crystal; symmetry; theory; formation enthalpy [eV/atom]
CsLiRuF6; No. 149; DFT-r2SCAN; -2.6
Pb4Ti3TeO13; No. 160; DFT-r2SCAN; -2.2
BaMgAgAl2; Imm2; DFT-r2SCAN; -0.2
Na3TlF7; Cm; DFT-r2SCAN; -2.3
Ba3Cu11; No. 71; DFT-r2SCAN; 0.0
CsHgNbCl6; No. 149; r²SCAN+rVV10; -1.5
Ba2AgO2Cl2; No. 139; DFT-r2SCAN; -2.2
Mg2IrAg2; No. 139; DFT-r2SCAN; -0.3
RbCmSe2; No. 166; r²SCAN+rVV10; -1.9
La8As3PS4; No. 166; r²SCAN+rVV10; -2.2
Ra2ScPuO6; Fm-3m; DFT-r2SCAN; -3.3
FeTh8S17; No. 12; DFT-r2SCAN; -2.2
Pd6Zn5As; No. 71; DFT-r2SCAN; -0.5
TiMoP; P-62m; DFT-r2SCAN; -1.0
FeRu6Ga5; No. 65; DFT-r2SCAN; -0.3
Pd8AlBi2; No. 12; DFT-r2SCAN; -0.4
Cr5Ge3C; No. 193; DFT-r2SCAN; 0.0
Mg2Te3; No. 15; r²SCAN+rVV10; -0.8
Ti5AgZn6; Immm; DFT-r2SCAN; -0.2
LaZnInSe3; No. 11; r²SCAN+rVV10; -1.3
Na4CuMo3O12; No. 2; DFT-r2SCAN; -2.1
Sr14Al8Bi3; No. 148; DFT-r2SCAN; -0.5
NpZn3P3; P63/mmc; DFT-r2SCAN; -0.7
ZnAu2F12; No. 15; DFT-r2SCAN; -1.3